DFT results

TiO₂:Al (rutile, 2 Al_Ti + 1 V_O in 16 f.u.), lowest arrangement found, (110) film clamped to the lattice of MoO2, space group C2 by r2SCAN+rVV10 (remark: not checked against measurements; the rutile cell can't hold a distortion that may lower it; for one orientation of the dopants) -> strain energy relative to the stress-free cell 180.2 meV per formula unit, mean in-plane stress (positive if tensile) -4.6 GPa, strain imposed on the film's plane through the basal lattice constant (positive if tensile) 6.13 %, strain imposed on the film's plane through lattice constant c (positive if tensile) -5.44 %
the gas-phase dissociation IrCp(py)⁺ (rearranged) → Ir(py)⁺ + Cp, py: pyridine by ωB97M-V//ωB97X-D3(BJ) (remark: not checked against measurements) -> dissociation energy at 0 K 4.77 eV